## alpha-Al2O3, Ta in an interstitial position (Ta_i), charge 0, spin 1/2, about C1 symmetry
r²SCAN on HSE06 geometries results
net spin on all the Al atoms: 0.06 electrons
net spin on all the O atoms: 0.27 electrons
net spin on all the Ta atoms: 0.68 electrons

## AlN, B at the Al position neighboring Ge at the Al position (BAl–GeAl), charge 0, spin 1/2, about C1 symmetry
hybrid DFT (HSE06) results
remark: this charge is never the stable one
net spin on all the Al atoms: 0.14 electrons
net spin on all the B atoms: 0.02 electrons
net spin on all the Ge atoms: 0.29 electrons
net spin on all the N atoms: 0.55 electrons